Computed values

* amorphous InGaZnO4 with a low mass density of 4.75 g cm⁻³, Ga atom (with a share of the trapped electrons; neighbours O at 1.77, 1.83 and 1.84 Å; nearest metal Zn at 2.75 Å; 1.71 Å from the defect) at an O vacancy (charge 0; the missing O was bonded to 1 In, 1 Ga and 1 Zn; nearest metals In at 1.6 Å, Ga at 1.7 Å, Zn at 1.8 Å, In at 3.7 Å and Zn at 4.0 Å): LAK ΔSCF on r2SCAN geometries (remark: not checked against measurements; a learned potential made the glass) core-level Ga 2p binding-energy shift (relative to its element's mean in the defect-free film) -0.35 eV
* β-gallium oxide, F dopant on an O site, charge +1, on the O site with 3 Ga at 1.84 to 1.94 Å, atom: Ga with 3 O at 1.80 to 1.82 Å and 1 F at 1.93 Å, 1.9 Å from the defect: HSE06 ΔSCF on r2SCAN geometries (remark: such values missed their lab check, which had only other elements) core-level Ga 2p binding-energy shift (relative to the same site in the perfect crystal) 1.02 eV, core-level Ga 2p binding-energy shift (relative to the mean over Ga's sites in the perfect crystal) 1.07 eV